crystal; functional; remark; result
amorphous silicon calcium germanium oxide (Si0.5Ca0.25Ge0.25O1.75); DFT-r2SCAN; a learned potential made the glass; dielectric constant κ (static) 6.99
amorphous As-Ge-Te-Se (24 at.% Ge, 19 at.% Te and 18 at.% Se, balance As); DFT-r2SCAN; a learned potential made the glass; dielectric constant κ (static) 18.1
amorphous lanthanum niobium aluminum oxide (La0.52Nb0.33Al0.15O1.83); DFT-r2SCAN; a learned potential made the glass; dielectric constant κ (static) 21.3
amorphous zinc tungsten silicon oxide (Zn0.75W0.14Si0.11O1.39); r2SCAN with HSE06's shift; a learned potential made the glass; index of refraction (n) for 633 nm light 1.933